Calculated properties

Formula; System; Functional; Remark; Reaction energy per molecule relative to the uncoated surface and gas-phase molecules (negative = favorable) [eV]
clean GaN(10-10) surface; ordered monolayer of the carboxylic acid C19H38O2 (R-COOH → RCOO* + H*, R = octadecyl, H* on a surface anion), 4.06 molecules per nm², 2 per cell; optB88-vdW on rev-vdW-DF2 geometries; not checked against measurements; -5.23